Formula; Symmetry; Functional; Remark; Result
Ca2 Ga1 O6 Sb1(110) surface; P21/c; r2SCAN meta-GGA; -; surface energy 1.48 J/m2
Ag2 Cd1 S3 Se1 Si1; P1; r2SCAN meta-GGA; -; magnetic moment per atom 0.00 μB/atom
Al1 Co4 Fe3(100) surface; P4/mmm; BEEF-vdW, on RPBE's structures; -; "E_ads(H) from BEEF-vdW -0.48 eV; E_ads(S) from BEEF-vdW -2.38 eV; E_ads(H) − E_ads(S) (BEEF-vdW) 1.90 eV"
Ge1 Th2(101) surface; I4/mcm; r2SCAN+rVV10; -; surface energy 1.57 J/m2
AgCrZrS4; Imma; r2SCANh; -; cell volume per atom 20.6 Å³ per atom
I4 Na1 Y1; P2/c; r2SCAN meta-GGA; -; "theoretical density 4.08 g/cm3; E_compound − E_competing phases 6 meV atom⁻¹; cohesive energy (E_coh) 3.29 eV per atom"
Bi1 F4 Nb8 O28 Ta3; Cmmm; HSE06 hybrid DFT; -; "computed SOC-corrected band gap 3.37 eV; theoretical density 6.30 g/cm3; E_compound − E_competing phases 58 meV atom⁻¹"
NiGa8Sn7F40; P1; r2SCAN meta-GGA; -; cell volume per atom 13.6 Å³ per atom
Hg8 Ni1 Te12 Zn3(110) surface; P1; r2SCAN+rVV10; may be polar; surface energy 0.38 J/m2
Be1 O3 Sr2; C2/c; HSE06 hybrid DFT; -; computed Eg 5.28 eV
Al4 Ba1 Cd1 O8; P-31m; HSE06 hybrid DFT; -; cell volume per atom 12.5 Å³ per atom
In1 Na1 Sn2; P212121; r2SCAN meta-GGA; -; formation energy per atom -0.21 eV per atom